r2SCAN predicts that the (100) surface of cubic CaTa2O6 (remark: the crystal distorts in a learned potential) has an ionisation energy I at the semilocal level of 7.04 eV and a CBM depth below vacuum (semi-local functional) of 4.04 eV.
LDA gives the (111) surface of L12 Pd3Sn (Pm-3m) a work function of 5.03 eV.
r2SCAN predicts that monoclinic Y5Re2O12 (C2/m, monoclinic) has an incompressibility of 176 GPa.
r2SCAN+rVV10 gives orthorhombic PbGeS2 (Pmc21, orthorhombic) an incompressibility of 42 GPa.
r2SCAN+rVV10 predicts that the (10-17) surface of rhombohedral Sc2SiTe (R-3m, rhombohedral) has a surface energy of 0.98 J/m².
r2SCAN gives the (001) surface of CoAlSi (P21/m) (no spin) a surface energy of 1.59 J/m².
r2SCAN predicts that the (010) surface of orthorhombic RuIr5 (Cmmm, orthorhombic) has a surface energy of 3.09 J/m².
r2SCAN predicts that triclinic Sc7NbMo12O48 (P1, triclinic) (remark: the magnetic order is undecided) has a maximum local magnetic moment of 0.54 μ_B and a saturation magnetic polarisation Js of 0.02 T.